Computed values

| compound | space group | theory | computed band gap E_g [eV] |
|---|---|---|---|
| MgMnF4 | Cmmm | HSE06 | 5.2 |
| Sc4GaN5 | R-3m | PBE0 | 2.0 |